First-principles data

At the HISS level, a vacancy of Hf in HfZrO4 (Pc) (net spin 1 μB at charge -3 and 0 μB at charge -4) (remark: one charge is never the lowest (negative U); the host also self-traps holes; such values missed their lab check) shows a vertical optical emission energy, defect to valence band, charge -4 before capture of 0.60 eV and a vertical excitation energy from the VBM to the defect level, initial charge state -3 of 4.16 eV.